First-principles data

Within ωB97M-V//ωB97X-D3(BJ), the gas-phase dissociation CF3CF=CH2⁺ → CH2CFCF2 + F⁺ (parent molecule: 2,3,3,3-tetrafluoropropene) (remark: not checked against measurements) is found to have a dissociation energy (T = 0 K) of 11.79 eV.
Within CCSD(T)//ωB97X-D3(BJ), the gas-phase abstraction reaction of Cl atoms with AlH(CH3)2 to give AlH(CH2)(CH3) and HCl is found to have a molar reaction enthalpy ΔrH at T = 298 K of -19.9 kJ/mol.
Within r²SCAN, an O atom (bonded to 1 In, 1 Ga and 2 Zn; 3.76 Å from the defect) at an O vacancy holding two H (charge +2; as one H on metal and a hydroxyl; the missing O was bonded to 1 In and 3 Zn; nearest metals Zn at 1.7 Å, Zn at 2.2 Å, Zn at 2.2 Å, In at 2.5 Å and Zn at 3.0 Å) in amorphous In-Ga-Zn oxide (In:Ga:Zn = 2:1:3) (remark: such values missed their lab check; a learned potential made the glass) is found to have a ¹⁷O quadrupole coupling constant (C_Q) of 1.84 MHz and an electric-field-gradient (EFG) asymmetry η of 0.56.
Within B2GP-PLYP-D3(BJ)//ωB97X-D3(BJ), the gas-phase electron-impact dissociative ionization e + InCl2(AsH3) → InCl2⁺ + AsH3 + 2e (remark: not checked against measurements) is found to have a thermochemical onset at 0 K of 8.55 eV.
CH3Br/ε-TaN(10-11) (N-terminated surface) was studied in optB88-vdW//rev-vdW-DF2 (remark: the same calculation in rev-vdW-DF2 missed its lab check on binding energies), where its harmonic Gibbs free energy of adsorption at 10 Pa and 200 °C equals -0.21 eV, its harmonic Gibbs free energy of adsorption at 10 Pa and 300 °C equals 0.01 eV and its harmonic Gibbs free energy of adsorption at 10 Pa and 400 °C equals 0.22 eV.
NaAuIn2 (Cmcm) (r2SCAN structure, axes a < c < b) was studied in HSE06, where its G/A (ballistic) across (111) equals 0.430 ×10¹⁵ S/m².
Within r2SCAN ΔSCF on r2SCAN+rVV10 geometries, a Cl atom (bonded to 2 Al of the surface) of the adsorbed product of the step MoCl4* → MoCl3* + Cl* (earlier: MoCl5 dissociates at its bond to Cl) on bare Al(111) (coverage 0.91 per nm²) (remark: its lab check passed, but had no case like this; the product may have lower forms) is found to have a binding energy of the Cl 2p3/2 photoemission line (zero at the Fermi level, calibrated using one measured line) of 199.18 eV.
Within transition-state theory on rev-vdW-DF2//r2SCAN+rVV10, the reaction O-H* + MoO2Cl2 → O-MoO2Cl* + HCl at a full inhibitor layer of hexanethiol (bound by HexSH + OH* → C6H13S* + H2O; 4.5 per nm²), less one molecule per cell, on amorphous Al2O3 with 7.2 OH/nm² (1.11 nm² cell, gas at 10 Pa) (remark: not checked against measurements; from a constrained structure, not a true saddle; one patch of a glass that a learned potential made; the slab has a lower form; with estimated vibrations) is found to have a log10 of the forward rate constant from the adsorbed state (s⁻¹) at 400 °C of 5.4.
Within HSE06 at r2SCAN's lattice, the N_{Si}–F_{i} complex in Si (charge 0, C1 but nearly Cs symmetry, local vibrational mode: the highest of 3, mainly a stretch of Si-F) is found to have an ω_harm (64-site cell, 1 k-point) of 845 cm-1.
An O atom (bonded to 1 Ga and 2 Zn; 3.07 Å from the defect) at an O vacancy holding one H (charge +1; as H on metal; the missing O was bonded to 2 Ga and 1 Zn; nearest metals Ga at 1.8 Å, Zn at 2.0 Å, Ga at 2.5 Å, Zn at 3.1 Å and Ga at 3.3 Å) in amorphous Ga-Zn-O with Ga:Zn = 2:1 was studied in LAK on r2SCAN geometries (remark: such values missed their lab check; a learned potential made the glass), where its ¹⁷O quadrupole coupling constant (C_Q) equals 4.89 MHz.
Within r²SCAN, an In atom (neighbours O at 2.08, 2.10, 2.20, 2.20, 2.22 and 2.35 Å; nearest metal Ga at 3.05 Å; 2.58 Å from the defect) at interstitial H (charge +1; as a hydroxyl; nearest metals Zn at 2.3 Å, In at 2.6 Å, In at 2.7 Å, In at 2.9 Å and In at 2.9 Å) in a-InGaZnO (In:Ga:Zn = 2:1:1) (remark: such values missed their lab check, which had only other elements; a learned potential made the glass) is found to have a ¹¹⁵In C_Q of 262 MHz and an electric-field-gradient (EFG) asymmetry η of 0.08.
Within HSE06, an O vacancy in amorphous In-Ga-Zn oxide (In:Ga:Zn = 1:4:1) (174-atom sample no. 2) (remark: a learned potential made the glass; not checked against measurements; the RPA puts such levels lower in energy) is found to have a +2/0 transition level depth below the conduction band edge, from the global-minimum site of each charge state of 0.11 eV.
Within TASK on r2SCAN geometries, Bi-substituted Si (Fd-3m, dopant site fraction 3.12%, dopant density 1.5×10²¹ cm⁻³) (periodic array of neutral dopants, at the undoped r2SCAN lattice, no spin-orbit coupling) (remark: not checked against measurements) is found to have a number of free electrons per dopant atom of 1.
Zn at the Σ17 (410)[001] symmetric tilt grain boundary in fcc Cu (substituting for Cu, 3.79 solute atoms per nm²) was studied in r2SCAN + Landauer transport (remark: this method missed its lab check on pure metals' clean boundaries; may not be converged), where its solute-induced increase in specific grain boundary resistance equals -0.014 fΩ m², its resistance-area product equals 0.115 fΩ m², its ⟨R⟩, average electron reflection probability equals 11.6 % and its Landauer–Büttiker conductance per unit area equals 1.005 ×10¹⁵ S/m².
Within HSE06//r2SCAN+rVV10, Cl-covered InP(110) at a coverage of 1.4 Cl atoms/nm², starting from the clean surface (1.47 nm² cell) (remark: r2SCAN+rVV10 missed its lab check on level shifts) is found to have a vacuum potential energy step change from the unmodified surface, relative to the deep-slab potential of 0.44 eV.
Within rev-vdW-DF2 on r2SCAN+rVV10 geometries, one Pd atom on free-standing monolayer 1T-PtSe2 with two Se vacancies, one in each face and as close as they can be (remark: the same calculation in r2SCAN+rVV10 missed its lab check) is found to have an E_ads at the most favorable site, referenced to the isolated atom, positive for binding of 4.26 eV, an ETS (through-sheet penetration, free atom = 0) of -2.42 eV, an energy at the global minimum site vs. adatom on the pristine sheet of -1.82 eV and an energy of the penetration transition state referenced to the adatom on the pristine sheet of 0.02 eV.
Within one-shot HSE06 on r2SCAN+rVV10 orbitals and geometries, a freestanding HfO2 membrane with (011) faces and 8 cation layers, derived from the polar oIII polymorph (Pca2_1) (polar axis c, with 3 HCl taken up on each face per 37 Å² cell) (remark: not checked against measurements) is found to have an energy of the uncleaved crystal above the bulk monoclinic phase (space group P21/c) of 71.9 meV per cation.
Within optB88-vdW//rev-vdW-DF2, an adlayer of atomic C on Al-terminated Al3Ta(110) (1.4 nm² cell) (remark: not checked against measurements) is found to have a mean formation energy per adsorbate at 0.7 per nm², against CH4(g) and H2(g) of 2.51 eV.
The Ti_{Al} defect in AlN (neutral, 1 unpaired electron, 1e20 defects/cm³) was studied in r2SCAN + T-matrix and Boltzmann transport (remark: this method missed its lab check; leaves out scattering by the defect's spin or reorientation), where its lattice thermal conductivity perpendicular to the c axis at 300 K equals 165 W/mK and its lattice thermal conductivity along the c axis at 300 K equals 162 W/mK.
Within harmonic transition-state theory on RPBE//rev-vdW-DF2, Al(CH2CHCH2)Cl2* → Al(CH2CHCH2)Cl* + Cl* on Al/Co-terminated CoAl(110) is found to have a base-10 logarithm of the forward reaction rate constant in s⁻¹ at 200 °C of 10.4, a base-10 logarithm of the forward reaction rate constant in s⁻¹ at 300 °C of 10.7, a base-10 logarithm of the forward reaction rate constant in s⁻¹ at 400 °C of 11.0, a log10(k_rev/s⁻¹) at 300 °C, per site at unit coverages of 10.3 and a common logarithm of the reaction probability per molecule striking the surface from the gas at 300 °C of 0.0.
The reaction MoOCl4 → MoCl4* + O* at a full inhibitor layer of butanal (bound by butanal → C4H7O* + ½ H2; 5.9 per nm²) on clean (110) surface of molybdenum (1.54 nm² cell, gas at 10 Pa) was studied in transition-state theory on r2SCAN+rVV10 (remark: not checked against measurements; an unconfirmed saddle; each molecule is taken to wait as the bound ion; its electronic state is in doubt; the adsorbed precursor is ionized, so this holds only at about one per cell; with estimated vibrations), where its Arrhenius activation energy of the reaction from the adsorbed state at 400 °C equals 1.95 eV, its log10(ν / s⁻¹) of the reaction out of the adsorbed state at 400 °C equals 12.2, its log10 of the forward rate constant from the adsorbed state (s⁻¹) at 400 °C equals -2.3 and its log10 of the site-normalised forward rate (s⁻¹) at 400 °C, reverse step neglected equals -2.3.
Within rev-vdW-DF2//r2SCAN+rVV10, Mo(C6H6)2 adsorbed on a full inhibitor layer of acetylacetone (enol) (bound by Hacac → C5H7O2* + ½ H2; 3.4 per nm²) on bare TiN(100) (1.78 nm² cell) (remark: not checked against measurements; a structure isn't fully relaxed; its electronic state is in doubt) is found to have a molecular E_ads, negative for exothermic adsorption of -0.52 eV.
The Au_{Si} defect in 4H-SiC (P63mc) (in its lowest form at each charge) was studied in DD-r2SCAN (remark: not checked against measurements), where its algebraically smallest eigenvalue of Pij, the elastic dipole tensor, in the +1 charge state with EF at the valence-band edge (positive if the crystal expands) equals 8.1 eV, its second-largest principal value of the elastic dipole tensor Pij at q = +1 with the Fermi level at the valence band edge (positive sign for expansion) equals 12.3 eV and its largest elastic dipole eigenvalue at charge +1, Fermi energy at the valence-band maximum (positive if the lattice expands) equals 15.8 eV.
a freestanding ZrO2 membrane with (001) faces and 8 cation layers, derived from the polar oIII polymorph (Pca2_1) (polar axis c, 1×2 cell, with 1 × (O²⁻ added on the positive face and O²⁻ taken off on the negative face) per 53 Å² cell) was studied in r2SCAN+rVV10 (remark: not checked against measurements), where its bulk-referenced out-of-plane strain between cation planes 1 and 2 (labeled from the face with positive bound polarization charge) equals 0.5 %, its bulk-referenced out-of-plane strain between cation planes 2 and 3 (labeled from the face with positive bound polarization charge) equals -0.8 %, its bulk-referenced out-of-plane strain between cation planes 3 and 4 (labeled from the face with positive bound polarization charge) equals -1.1 %, its bulk-referenced out-of-plane strain between cation planes 4 and 5 (labeled from the face with positive bound polarization charge) equals -0.2 %, its bulk-referenced out-of-plane strain between cation planes 5 and 6 (labeled from the face with positive bound polarization charge) equals -0.2 % and its bulk-referenced out-of-plane strain between cation planes 6 and 7 (labeled from the face with positive bound polarization charge) equals 0.6 %.